First-principles data

We ran r²SCAN + Boltzmann transport with a constant mean free path on Y2Cu2In (space group P4/mbm) (after r2SCAN structural relaxation) (remark: this method missed its lab check) and found that its apparent carrier density from the size of the mean Hall coefficient at 295 K is 4.90 ×10²² cm⁻³ and its Hall mobility at 295 K per nm of mean free path is 0.962 cm²/(V s).
We ran PBE0-D3(BJ)//ωB97X-D3(BJ) on the gas-phase dissociative electron attachment e⁻ + BMe2(NMe3) → BMe2⁻ + NMe3 (remark: not checked against measurements) and found that its thermochemical threshold energy at 0 K is 1.16 eV.
When the gas-phase reaction Zr(NMe2)3(O2CH) → ZrH(NMe2)3 + CO2 is calculated with CCSD(T)//PBE0-D3(BJ) (remark: not checked against measurements; the saddle lies below the separated products), the activation enthalpy at 298 K (one step) is 185.2 kJ/mol.
We ran r²SCAN+rVV10 on the band of the symmetric C-H stretch of CH3 bonded to O (3 modes per cell) at the reacting site after the step O-H* + Hf(OMe)4 → O-Hf(OMe)3* + MeOH on hydroxylated (101) face of α-cristobalite SiO2 with 4.9 OH nm⁻² present as single silanols (1.6 nm² per periodic cell) (remark: such values missed their lab check in r2SCAN+rVV10; the product may have lower forms) and found that its harmonic wavenumber of the band's lowest mode is 2981 cm-1 and its harmonic wavenumber of the band's highest mode is 2986 cm-1.